Computed values

PBEsol gives AlCNb2 MAX phase [P63/mmc] (in the unit cell of Nb2GaC) an average distance from each atom to its closest neighbor of 2.329 Å and an Al-site bond length averaged over the 12 nearest neighbours of 2.965 Å. r²SCAN predicts that AuGeLa [P63mc] (+1.5% (0001) biaxial strain, out-of-plane dimension fixed) has an average distance from each atom to its closest neighbor of 2.838 Å, a shortest Au–neighbor distance in the first coordination shell of 2.647 Å and a longest Au–neighbour distance in the first coordination sphere of 2.647 Å. PBEsol predicts that MoTi [Pm-3m] (in the unit cell of TiRu) has an average distance from each atom to its closest neighbor of 2.638 Å and a Mo-site bond length averaged over the 8 nearest neighbours of 2.638 Å. PBEsol predicts that rocksalt CdO (+1.5% (111) biaxial strain, out-of-plane dimension fixed) has an average distance from each atom to its closest neighbor of 2.369 Å, a shortest Cd–neighbor distance in the first coordination shell of 2.369 Å and a longest Cd–neighbour distance in the first coordination sphere of 2.369 Å. PBEsol predicts that CdSe2Sn [R-3m] (in the unit cell of PbCdSe2) has an average distance from each atom to its closest neighbor of 2.903 Å and a Sn-site bond length averaged over the 6 nearest neighbours of 3.001 Å. PBEsol gives MgO3Zn2 [I-4m2] (+2% (100) biaxial strain, out-of-plane dimension fixed) an average distance from each atom to its closest neighbor of 1.997 Å, a shortest Zn–neighbor distance in the first coordination shell of 2.000 Å and a longest Zn–neighbour distance in the first coordination sphere of 2.008 Å. PBEsol predicts that AlAs4Ga2In [P-4m2] (in the unit cell of InGa2AlP4) has an average distance from each atom to its closest neighbor of 2.388 Å and an As-site bond length averaged over the 4 nearest neighbours of 2.407 Å. r²SCAN predicts that HgO2Sr [R-3m] (+1.5% (0001) biaxial strain, out-of-plane dimension fixed) has an average distance from each atom to its closest neighbor of 2.130 Å, a shortest Sr–neighbor distance in the first coordination shell of 2.554 Å and a longest Sr–neighbour distance in the first coordination sphere of 2.554 Å. PBEsol predicts that Ag2AlSc [Fm-3m] (in the unit cell of LiAg2Al) has an average distance from each atom to its closest neighbor of 2.700 Å and a Sc-site bond length averaged over the 8 nearest neighbours of 2.700 Å. PBEsol predicts that AsGa2P [R-3m] (in the unit cell of Al2PAs) has an average distance from each atom to its closest neighbor of 2.542 Å and a Ga-site bond length averaged over the 6 nearest neighbours of 2.573 Å. PBEsol gives AuCs [Pm-3m] (+2.4% (110) biaxial strain, out-of-plane dimension fixed) an average distance from each atom to its closest neighbor of 3.623 Å, a shortest Au–neighbor distance in the first coordination shell of 3.623 Å and a longest Au–neighbour distance in the first coordination sphere of 3.680 Å. PBEsol predicts that half-Heusler LiPZn (-2.25% strain along the [111] axis, no transverse cell relaxation) has an average distance from each atom to its closest neighbor of 2.418 Å, a shortest Zn–neighbor distance in the first coordination shell of 2.414 Å and a longest Zn–neighbour distance in the first coordination sphere of 2.453 Å. PBEsol predicts that RhO2 [P42/mnm] (-4.5% biaxial strain in the (110) plane, other dimensions held) has an average distance from each atom to its closest neighbor of 1.873 Å, a shortest Rh–neighbor distance in the first coordination shell of 1.841 Å and a longest Rh–neighbour distance in the first coordination sphere of 1.925 Å. PBEsol gives GaN2Y [P-4m2] (in the unit cell of InGaN2) an average distance from each atom to its closest neighbor of 2.005 Å and an Y-site bond length averaged over the 4 nearest neighbours of 2.163 Å. PBEsol gives Li2O2Pd [Immm] (-2.25% strain along the [010] axis, no transverse cell relaxation) an average distance from each atom to its closest neighbor of 1.918 Å, a shortest O–neighbor distance in the first coordination shell of 1.890 Å and a longest O–neighbour distance in the first coordination sphere of 2.036 Å. PBEsol gives Ni2Si [I4/mmm] (in the unit cell of Pt2Si) an average distance from each atom to its closest neighbor of 2.463 Å and a Ni-site bond length averaged over the 10 nearest neighbours of 2.691 Å. PBEsol predicts that GaLaO3 [R-3c] (in the unit cell of LaAlO3) has an average distance from each atom to its closest neighbor of 2.005 Å and a Ga-site bond length averaged over the 6 nearest neighbours of 1.915 Å. PBEsol predicts that AlPPt5 [P4/mmm] (in the unit cell of Pt5InP) has an average distance from each atom to its closest neighbor of 2.561 Å and an Al-site bond length averaged over the 12 nearest neighbours of 2.807 Å. PBEsol gives NaO2Tl [R-3m] (-3% (0001) biaxial strain, out-of-plane dimension fixed) an average distance from each atom to its closest neighbor of 2.305 Å, a shortest Na–neighbor distance in the first coordination shell of 2.392 Å and a longest Na–neighbour distance in the first coordination sphere of 2.392 Å. PBEsol gives half-Heusler NiSbY (+3% strain along the [001] axis, no transverse cell relaxation) an average distance from each atom to its closest neighbor of 2.743 Å, a shortest Sb–neighbor distance in the first coordination shell of 2.743 Å and a longest Sb–neighbour distance in the first coordination sphere of 2.743 Å. PBEsol gives TaGa3 [I4/mmm] (on the lattice of TaAl3) an average distance from each atom to its closest neighbor of 2.708 Å and a Ga-site bond length averaged over the 12 nearest neighbours of 2.811 Å. PBEsol gives LiPd2Ge [Fm-3m] (on the lattice of LiPd2Sn) an average distance from each atom to its closest neighbor of 2.707 Å and a Ge-site bond length averaged over the 8 nearest neighbours of 2.707 Å. PBEsol gives AlCTiW [P63mc] (in the unit cell of TiWRuC) an average distance from each atom to its closest neighbor of 2.230 Å and an Al-site bond length averaged over the 12 nearest neighbours of 2.836 Å. PBEsol predicts that CNNbV [R3m] (in the unit cell of TiNbCN) has an average distance from each atom to its closest neighbor of 2.124 Å and a V-site bond length averaged over the 6 nearest neighbours of 2.139 Å. PBEsol predicts that RbBr [Fm-3m] (on the lattice of KBr) has an average distance from each atom to its closest neighbor of 3.264 Å and a Rb-site bond length averaged over the 6 nearest neighbours of 3.264 Å. r²SCAN gives In2NSb [R3m] (in the unit cell of In2NAs) an average distance from each atom to its closest neighbor of 2.280 Å and a Sb-site bond length averaged over the 4 nearest neighbours of 2.670 Å. PBEsol gives ScS [Fm-3m] (on the lattice of ScSe) an average distance from each atom to its closest neighbor of 2.698 Å and a S-site bond length averaged over the 6 nearest neighbours of 2.698 Å. PBEsol gives HgTe2Zn [R3m] (in the unit cell of CdZnTe2) an average distance from each atom to its closest neighbor of 2.676 Å and a Hg-site bond length averaged over the 4 nearest neighbours of 2.784 Å. r²SCAN predicts that Si2TaTi [P4/mmm] (in the unit cell of TiTaAl2) has an average distance from each atom to its closest neighbor of 2.822 Å and a Si-site bond length averaged over the 12 nearest neighbours of 2.848 Å. PBEsol predicts that α-Hf (strained +3% in shear between [0001] and [11-20]) has an average distance from each atom to its closest neighbor of 3.058 Å, a shortest Hf–neighbor distance in the first coordination shell of 3.058 Å and a longest Hf–neighbour distance in the first coordination sphere of 3.160 Å. PBEsol gives AlLiTe2 [I-42d] (in the unit cell of LiGaTe2) an average distance from each atom to its closest neighbor of 2.649 Å and an Al-site bond length averaged over the 4 nearest neighbours of 2.622 Å. r²SCAN gives Ga2InPSb2 [I-4m2] (in the unit cell of InGa2PAs2) an average distance from each atom to its closest neighbor of 2.441 Å and a Sb-site bond length averaged over the 4 nearest neighbours of 2.571 Å.